Simulation summary

DFT (r2SCAN) predicts that K2SnS6O21 (P-3) has a hole mass (in the ab plane) of 46 m_e.

DFT (r2SCAN) gives Ca4Ti3O10 (Pbca) a hole mass (along a) of 3.8 m_e, a hole mass (along b) of 5.4 m_e and a hole mass (along c) of 45 m_e.

r2SCAN+rVV10 predicts that ZnMnAl₄Se₈ (P-4) has a hole mass (in the ab plane) of 4.2 m_e and a hole mass (along c) of 3.4 m_e.

r2SCAN+rVV10 predicts that Mg₃SnTe₄ (I-42m) has a hole mass (in the ab plane) of 0.53 m_e and a hole mass (along c) of 4.7 m_e.

r2SCAN+rVV10 gives C9H8S3 (P212121) a hole mass (along a) of 16 m_e, a hole mass (along c) of 21 m_e and a hole mass (along b) of 22 m_e.

DFT (r2SCAN) gives AuSiAs (C2) a hole mass (at 14° from c) of 0.097 m_e, a hole mass (along b) of 0.42 m_e and a hole mass (at 14° from the normal to the bc plane) of 1.9 m_e.

DFT (r2SCAN) gives KInS₂ (R-3m) a hole mass (in the ab plane) of 0.64 m_e and a hole mass (along c) of 6.3 m_e.

DFT (r2SCAN) predicts that Rb₃AuSi₄ (Pmmn) has a hole mass (along c) of 0.19 m_e, a hole mass (along a) of 3.1 m_e and a hole mass (along b) of 45 m_e.

DFT (r2SCAN) gives KHfON (Pca21) a hole mass (along b) of 2.8 m_e, a hole mass (along a) of 3.3 m_e and a hole mass (along c) of 11 m_e.

DFT (r2SCAN) gives orthorhombic yttrium tungstate a hole mass (along c) of 7.9 m_e, a hole mass (along b) of 11 m_e and a hole mass (along a) of 15 m_e.

r2SCAN+U gives Ba₅Cr₃O₁₂F (P6₃) a hole mass (in the ab plane) of 28 m_e.

r2SCAN+rVV10 gives RbAuSe₂S (C2/c) a hole mass (at 19° from the normal to the bc plane) of 0.47 m_e, a hole mass (at 19° from c) of 1.1 m_e and a hole mass (along b) of 1.2 m_e.

DFT (r2SCAN) gives LiAcO(TeO₃) (P2₁/m) a hole mass (at 2° from [101]) of 0.57 m_e, a hole mass (at 12° from [10−1]) of 12 m_e and a hole mass (along b) of 14 m_e.

r2SCAN+U gives SrCo(PO₄)₂ (R-3) a hole mass (in the ab plane) of 3.4 m_e and a hole mass (along c) of 12 m_e.

DFT (r2SCAN) predicts that Ce₃CdAlS₇ (P6₃) has a hole mass (along c) of 35 m_e.

r2SCAN+rVV10 gives C₁₀H₁₂N₆O (C2/c) a hole mass (along c) of 2.0 m_e.

DFT (r2SCAN) gives Na₃LiMo₂O₈·6H₂O (R3c) a hole mass (in the ab plane) of 35 m_e and a hole mass (along c) of 46 m_e.

r2SCAN+rVV10 gives Tl3IF2 (P21/m) a hole mass (at 11° from the normal to the ab plane) of 0.55 m_e, a hole mass (along b) of 0.99 m_e and a hole mass (at 11° from a) of 1.3 m_e.

r2SCAN+rVV10 predicts that CsHg₂InBr₄ (P1) has a hole mass (at 10° from the normal to the bc plane) of 0.84 m_e, a hole mass (at 14° from the normal to the ab plane) of 3.0 m_e and a hole mass (at 12° from b) of 12 m_e.

DFT (r2SCAN) gives AgAsF6 (P-31c) a hole mass (along c) of 12 m_e.

r2SCAN+rVV10 gives La₄PN₂Te₂ (C2/m) a hole mass (along b) of 2.0 m_e, a hole mass (at 9° from c) of 2.2 m_e and a hole mass (at 9° from the normal to the bc plane) of 3.2 m_e.

r2SCAN+rVV10 gives C₁₅H₁₂N₂OS (P-1) a hole mass (at 17° from a) of 3.4 m_e, a hole mass (at 22° from the normal to the ab plane) of 6.8 m_e and a hole mass (at 15° from b) of 9.3 m_e.

r2SCAN+rVV10 predicts that BaSrCdAsP (Cmc2₁) has a hole mass (along a) of 0.23 m_e, a hole mass (along b) of 0.70 m_e and a hole mass (along c) of 1.4 m_e.

DFT (r2SCAN) predicts that NdYS3 (Pnma) has a hole mass (along a) of 0.79 m_e, a hole mass (along b) of 1.0 m_e and a hole mass (along c) of 1.2 m_e.